Computed values

When orthorhombic Ca2Ge is calculated with r2SCAN with spin–orbit coupling (remark: The undoped crystal's own electrons and holes change the coefficient by 10 μV/K or more up to 10¹⁸ per cm³ at 600 K and up to 10¹⁹ at 900 K, and the second set's often at heavier doping and lower temperature too. Those values, of which some even have their sign reversed, hang on the gap, and on giving electrons and holes the same relaxation time. r2SCAN usually makes a gap too narrow. HSE06 gives these bands a gap of 0.74 eV), the undoped conductivity over relaxation time (c, 300 K) is 5.3e-06 ×10¹⁸ per Ω m s, the undoped conductivity over relaxation time (c, 600 K) is 0.0060 ×10¹⁸ per Ω m s and the undoped conductivity over relaxation time (c, 900 K) is 0.093 ×10¹⁸ per Ω m s.
We ran r2SCAN with spin–orbit coupling on Ag2Sc2TiS6 (P-31m) (remark: The undoped crystal's own electrons and holes change the coefficient by 10 μV/K or more up to 10¹⁸ per cm³ at 600 K and up to 10¹⁹ at 900 K, and the second set's often at heavier doping and lower temperature too. Those values hang on the gap, and on giving electrons and holes the same relaxation time. r2SCAN usually makes a gap too narrow. HSE06 gives these bands a gap of 1.23 eV) and found that its undoped conductivity over relaxation time (600 K) is 0.017 ×10¹⁸ per Ω m s and its undoped conductivity over relaxation time (900 K) is 0.30 ×10¹⁸ per Ω m s.
When SrCuSbOSe2 (P21/m) is calculated with HSE06 with spin–orbit coupling, the undoped conductivity over relaxation time (best conducting, 900 K) is 0.00081 ×10¹⁸ per Ω m s, the undoped conductivity over relaxation time (second, 900 K) is 0.00013 ×10¹⁸ per Ω m s and the undoped conductivity over relaxation time (third, 900 K) is 1.7e-05 ×10¹⁸ per Ω m s.
We ran r2SCAN with spin–orbit coupling on Ta2FePtSn2 (I-42d) (remark: The undoped crystal's own electrons and holes change the coefficient by 10 μV/K or more up to 10¹⁹ per cm³ at 900 K, and the second set's often at heavier doping and lower temperature too. Those values hang on the gap, and on giving electrons and holes the same relaxation time. HSE06 gives these bands a gap of 1.33 eV) and found that its undoped conductivity over relaxation time (600 K) is 0.0015 ×10¹⁸ per Ω m s and its undoped conductivity over relaxation time (900 K) is 0.050 ×10¹⁸ per Ω m s.
When Sr3GeN3 (R-3) is calculated with r2SCAN with spin–orbit coupling (remark: The undoped crystal's own electrons and holes change the coefficient by 10 μV/K or more up to 10¹⁹ per cm³ at 600 K and up to 10²⁰ at 900 K, and the second set's often at heavier doping and lower temperature too. Those values, of which some even have their sign reversed, hang on the gap, and on giving electrons and holes the same relaxation time. r2SCAN usually makes a gap too narrow. HSE06 gives these bands a gap of 0.79 eV), the undoped conductivity over relaxation time (a, 300 K) is 0.00059 ×10¹⁸ per Ω m s, the undoped conductivity over relaxation time (a, 600 K) is 0.10 ×10¹⁸ per Ω m s, the undoped conductivity over relaxation time (a, 900 K) is 0.68 ×10¹⁸ per Ω m s, the undoped conductivity over relaxation time (c, 300 K) is 0.00091 ×10¹⁸ per Ω m s, the undoped conductivity over relaxation time (c, 600 K) is 0.14 ×10¹⁸ per Ω m s and the undoped conductivity over relaxation time (c, 900 K) is 0.95 ×10¹⁸ per Ω m s.
When NbP (I41md) is calculated with r2SCAN with spin–orbit coupling (remark: The undoped crystal's own electrons and holes change the coefficient by 10 μV/K or more up to 10²⁰ per cm³ at 300 K, up to 10²⁰ at 600 K and up to 10²¹ at 900 K, and the second set's often at heavier doping and lower temperature too. Those values, of which some even have their sign reversed, hang on the overlap, and on giving electrons and holes the same relaxation time. r2SCAN can close a real gap. HSE06 gives these bands no gap), the undoped conductivity over relaxation time (a, 300 K) is 37 ×10¹⁸ per Ω m s, the undoped conductivity over relaxation time (a, 600 K) is 55 ×10¹⁸ per Ω m s, the undoped conductivity over relaxation time (a, 900 K) is 75 ×10¹⁸ per Ω m s, the undoped conductivity over relaxation time (c, 300 K) is 8.9 ×10¹⁸ per Ω m s, the undoped conductivity over relaxation time (c, 600 K) is 16 ×10¹⁸ per Ω m s and the undoped conductivity over relaxation time (c, 900 K) is 24 ×10¹⁸ per Ω m s.
We ran r2SCAN with spin–orbit coupling on Cs7Au5O2 (Immm) (remark: The undoped crystal's own electrons and holes change the coefficient by 10 μV/K or more up to 10¹⁹ per cm³ at 900 K, and the second set's often at heavier doping and lower temperature too. Those values, of which some even have their sign reversed, hang on the gap, and on giving electrons and holes the same relaxation time. r2SCAN usually makes a gap too narrow. HSE06 gives these bands a gap of 1.71 eV) and found that its undoped conductivity over relaxation time (600 K) is 0.00084 ×10¹⁸ per Ω m s and its undoped conductivity over relaxation time (900 K) is 0.030 ×10¹⁸ per Ω m s.
We ran r2SCAN with spin–orbit coupling on TlP5 (Pmc21) (remark: The undoped crystal's own electrons and holes change the coefficient by 10 μV/K or more up to 10¹⁸ per cm³ at 900 K, and the second set's often at heavier doping and lower temperature too. Those values hang on the gap, and on giving electrons and holes the same relaxation time. r2SCAN usually makes a gap too narrow. HSE06 gives these bands a gap of 1.67 eV) and found that its undoped conductivity over relaxation time (a, 900 K) is 0.0025 ×10¹⁸ per Ω m s, its undoped conductivity over relaxation time (b, 900 K) is 0.0024 ×10¹⁸ per Ω m s and its undoped conductivity over relaxation time (c, 900 K) is 0.0031 ×10¹⁸ per Ω m s.
When Ag2SnTeS2 (Imm2) is calculated with r2SCAN with spin–orbit coupling (remark: The undoped crystal's own electrons and holes change the coefficient by 10 μV/K or more up to 10¹⁹ per cm³ at 600 K and up to 10¹⁹ at 900 K, and the second set's often at heavier doping and lower temperature too. Those values, of which some even have their sign reversed, hang on the gap, and on giving electrons and holes the same relaxation time. r2SCAN usually makes a gap too narrow. HSE06 gives these bands a gap of 0.94 eV), the undoped conductivity over relaxation time (a, 300 K) is 0.0016 ×10¹⁸ per Ω m s, the undoped conductivity over relaxation time (a, 600 K) is 0.16 ×10¹⁸ per Ω m s, the undoped conductivity over relaxation time (a, 900 K) is 0.90 ×10¹⁸ per Ω m s, the undoped conductivity over relaxation time (b, 300 K) is 0.00060 ×10¹⁸ per Ω m s, the undoped conductivity over relaxation time (b, 600 K) is 0.059 ×10¹⁸ per Ω m s and the undoped conductivity over relaxation time (b, 900 K) is 0.31 ×10¹⁸ per Ω m s.
When Zn2VN3 (Cmc21) is calculated with r2SCAN with spin–orbit coupling, the undoped conductivity over relaxation time (900 K) is 0.00084 ×10¹⁸ per Ω m s.
We ran r2SCAN with spin–orbit coupling on Hg2CdTe3 (Cc) (remark: The undoped crystal's own electrons and holes change the coefficient by 10 μV/K or more up to 10¹⁹ per cm³ at 300 K, up to 10¹⁹ at 600 K and up to 10²⁰ at 900 K, and the second set's often at heavier doping and lower temperature too. Those values, of which some even have their sign reversed, hang on the gap, and on giving electrons and holes the same relaxation time. r2SCAN can close a real gap. HSE06 gives these bands a gap of 0.18 eV) and found that its undoped conductivity over relaxation time (best conducting, 300 K) is 0.47 ×10¹⁸ per Ω m s, its undoped conductivity over relaxation time (best conducting, 600 K) is 1.2 ×10¹⁸ per Ω m s, its undoped conductivity over relaxation time (best conducting, 900 K) is 2.3 ×10¹⁸ per Ω m s, its undoped conductivity over relaxation time (second, 300 K) is 0.47 ×10¹⁸ per Ω m s, its undoped conductivity over relaxation time (second, 600 K) is 1.2 ×10¹⁸ per Ω m s and its undoped conductivity over relaxation time (second, 900 K) is 2.2 ×10¹⁸ per Ω m s.
When Cd2P3Cl (C2/c) is calculated with HSE06 with spin–orbit coupling, the undoped conductivity over relaxation time (best conducting, 900 K) is 5.8e-05 ×10¹⁸ per Ω m s, the undoped conductivity over relaxation time (second, 900 K) is 4.8e-05 ×10¹⁸ per Ω m s and the undoped conductivity over relaxation time (third, 900 K) is 3.3e-05 ×10¹⁸ per Ω m s.